Simulation summary

Ga4Ti2Y (I4/mmm)
functional: DFT (r2SCAN)
crystallographic density Dx: 6.22 g/cm^3
formation energy ΔEcp relative to the most competing phases: 24 meV/atom
cohesion energy: 4.16 eV/atom
DOS at the Fermi level: 0.51 per eV per atom

Cu5O2(AsO4)2 (P-1)
functional: r2SCAN+U+rVV10
crystallographic density Dx: 5.42 g/cm^3
formation energy ΔEcp relative to the most competing phases: 12 meV/atom